Computed values

[PBEsol] In2NP(11-20) slab (space group P3m1, trigonal), 9.7 Å thick: electron affinity = 4.79 eV